Computed values

[r2SCAN0] ordered CsRb2Au3Sb1.5As0.5 (space group Pm) (remark: doubtful: it includes the strain energy of another functional's geometry): excess enthalpy over a mechanical mixture of R-3m CsRb2Au3Sb2 and R-3m CsRb2Au3As2 = 1.911 meV atom⁻¹
[AM05] CsRb2Au3SbAs (space group Cm): excess enthalpy over a mechanical mixture of R-3m CsRb2Au3Sb2 and R-3m CsRb2Au3As2 = 1.308 meV atom⁻¹